Calculated properties

Calculations on splitting of SiH₃SiH* into SiH₃* + SiH* on the mixed cobalt/silicon-terminated CoSi₂(110) surface with harmonic transition-state theory on r²SCAN+rVV10//rev-vdW-DF2 (remark: the same calculation in rev-vdW-DF2 missed its lab check on barriers; the barrier may be far too high, as the path may not begin at the reactant's lowest pose) yield a log10 of the forward rate constant in s⁻¹ (200 °C) of 1.3, a log10 of the forward rate constant in s⁻¹ (300 °C) of 3.5, a log10 of the forward rate constant in s⁻¹ (400 °C) of 5.1 and a log10 of the backward rate constant in s⁻¹ (300 °C, per site at unit coverages) of 0.4.

With DD-r²SCAN, we obtain for a Hf_Ga-v_Ga pair in beta-Ga₂O₃ in C2/m (first Ga site 4-coordinate by O, mean 1.84 Å, second Ga site 4-coordinate by O, mean 1.84 Å, spin-only moments 1 μB (charge -1) and 0 μB (charge -2), charge -1 in a higher-lying local minimum) (remark: it has rearranged away from the named sites; one charge is never the lowest (negative U); the host also self-traps holes; such values missed their lab check) a vertical emission energy if radiative (hole capture at charge -2) of 0.94 eV and a vertical photoionization energy (hole release from charge -1) of 3.75 eV.

Calculations on a N_O-N_O pair in monoclinic indium gallium zinc oxide InGaZnO₄ in P2/m (Ga and Zn ordered in rows, charge +2, spin 1, on the O site with 2 Ga and 2 Zn at a mean 1.99 Å and the O site with 3 In and 1 Zn at a mean 2.12 Å, about C1 symmetry, nucleus: Ga with 4 O at 1.87 to 2.13 Å and 1 N at 2.00 Å, 2.81 Å from the atom with the most spin) with HSE06 hybrid DFT (remark: the ground state is unsure) yield a quadrupole coupling eQVzz/h of ⁶⁹Ga of -16.4 MHz, a field-gradient asymmetry η of 0.89, a net spin on the atom (in its Voronoi cell) of 0.058 electrons, a net s spin on the atom (in its PAW sphere) of 0.022 electrons, a net p spin on the atom (in its PAW sphere) of 0.033 electrons and a net d spin on the atom (in its PAW sphere) of 0.011 electrons.

Calculations on a Ge_Al-v_O pair in alpha-Al₂O₃ (spin magnetic moments of 1 and 0 μB in charge states -2 and -3, respectively) with r2SCAN meta-GGA (remark: the same atoms are lower as another defect; this method missed its lab check) yield a transition level above valence band (-2/-3) of 6.29 eV and a transition level below conduction band (-2/-3) of 0.86 eV.